DFT results

C in Fd-3m, O on C's site, charge +2, no free-carrier scattering, 1e20 defects/cm³, 300 K, relaxation-time approximation by PBEsol (partly with r2SCAN force constants) + T-matrix and Boltzmann transport (remark: the same calculation in r2SCAN missed its lab check on dopants that give free carriers; from a small supercell, whose images affect the defect strongly) -> phonon frequency (below which 50% of the heat is carried) 8.5 THz, phonon mean free path (below which 50% of the heat is carried) 470 nm
zinc-blende Ge0.5Si0.5 in F-43m, Na_i, ordered structure, +1 charge state, defect concentration 1×10²⁰ cm⁻³, 300 K, RTA, electron-phonon scattering neglected by PBEsol (partly with r2SCAN force constants) + T-matrix and Boltzmann transport (remark: the same calculation in r2SCAN missed its lab check on dopants that give free carriers; the real, disordered material conducts heat much less well) -> phonon frequency (below which 50% of the heat is carried) 1.6 THz, phonon mean free path (below which 50% of the heat is carried) 1000 nm
aluminum nitride, Fe_i, charge state 0, 2 unpaired spins, defect concentration 1e20 cm⁻³, at 300 K in the relaxation time approximation by r2SCAN + T-matrix and Boltzmann transport (remark: this method missed its lab check; leaves out scattering by the defect's spin or reorientation) -> phonon frequency (below which 50% of the heat is carried) 3.1 THz, phonon mean free path (below which 50% of the heat is carried) 380 nm
zinc(II) oxide, vanadium atom occupying a Zn lattice site, BTE-RTA, T = 300 K, q = +3, n_def = 1e20 cm⁻³, carrier-phonon scattering not included by HSE06 (partly with r2SCAN force constants) + T-matrix and Boltzmann transport (remark: the same calculation in r2SCAN missed its lab check on dopants that give free carriers; the defect's scattering is probably a little low) -> phonon frequency (below which 50% of the heat is carried) 1.5 THz, phonon mean free path (below which 50% of the heat is carried) 220 nm
aluminum antimonide, P_Sb, neutral defects, 1 × 10²⁰ cm⁻³, 300 K, RTA by HSE06 (partly with r2SCAN force constants) + T-matrix and Boltzmann transport (remark: the same calculation in r2SCAN missed its lab check) -> phonon frequency (below which 50% of the heat is carried) 1.3 THz, phonon mean free path (below which 50% of the heat is carried) 520 nm
4H-SiC in P63mc, Ge on Si's site, 4H polytype, hexagonal (h) Si site, neutral, 1e20 defects/cm³, 300 K, relaxation-time approximation by HSE06 (partly with r2SCAN force constants) + T-matrix and Boltzmann transport (remark: the same calculation in r2SCAN missed its lab check) -> phonon frequency (below which 50% of the heat is carried) 3.0 THz, phonon mean free path (below which 50% of the heat is carried) 1200 nm
magnesia, Fe_i, within the relaxation time approximation at 300 K, 1 × 10^20 defects per cm^3, each with charge +1 and 3 unpaired electrons, no scattering by free carriers by HSE06 (partly with r2SCAN force constants) + T-matrix and Boltzmann transport (remark: the same calculation in r2SCAN missed its lab check on dopants that give free carriers; the defect's scattering is probably a little low; leaves out scattering by the defect's spin or reorientation; rough, as an atom is too loosely held to be harmonic) -> phonon frequency (below which 50% of the heat is carried) 6.3 THz, phonon mean free path (below which 50% of the heat is carried) 21 nm
zinc-blende InAs in F-43m, O on As's site, charge +1, no free-carrier scattering, 1e20 defects/cm³, 300 K, relaxation-time approximation by HSE06 (partly with r2SCAN force constants) + T-matrix and Boltzmann transport (remark: the same calculation in r2SCAN missed its lab check on dopants that give free carriers; the defect's scattering is probably a little low) -> phonon frequency (below which 50% of the heat is carried) 1.1 THz, phonon mean free path (below which 50% of the heat is carried) 65 nm
indium gallium zinc oxide in R3m, Al_Ga, chemically ordered cell with 1 × 10²⁰ neutral defects per cm³, at 300 K within the relaxation time approximation by PBEsol (partly with r2SCAN force constants) + T-matrix and Boltzmann transport (remark: the same calculation in r2SCAN missed its lab check; the real, disordered material conducts heat much less well) -> phonon frequency (below which 50% of the heat is carried) 1.7 THz, phonon mean free path (below which 50% of the heat is carried) 180 nm
c-boron nitride, Mg_i, BTE-RTA, T = 300 K, q = +2, n_def = 1e20 cm⁻³, carrier-phonon scattering not included by PBEsol (partly with r2SCAN force constants) + T-matrix and Boltzmann transport (remark: the same calculation in r2SCAN missed its lab check on dopants that give free carriers; the defect's scattering is probably a little low; from a small supercell, whose images affect the defect strongly) -> phonon frequency (below which 50% of the heat is carried) 5.1 THz, phonon mean free path (below which 50% of the heat is carried) 740 nm
zinc-blende AlAs in F-43m, F on As's site, charge +2, F relaxed off the site, no free-carrier scattering, 1e20 defects/cm³, 300 K, relaxation-time approximation by r2SCAN + T-matrix and Boltzmann transport (remark: this method missed its lab check on dopants that give free carriers; the defect's scattering is probably a little low) -> phonon frequency (below which 50% of the heat is carried) 1.3 THz, phonon mean free path (below which 50% of the heat is carried) 350 nm
diamond cubic Si in Fd-3m, Sn on Si's site, neutral, 1e20 defects/cm³, 300 K, relaxation-time approximation by HSE06 (partly with r2SCAN force constants) + T-matrix and Boltzmann transport (remark: the same calculation in r2SCAN missed its lab check) -> phonon frequency (below which 50% of the heat is carried) 1.7 THz, phonon mean free path (below which 50% of the heat is carried) 850 nm